At the r²SCAN level, Sr5W3O14 (space group Aea2) shows a magnetic moment of 0.0 μ_B/atom.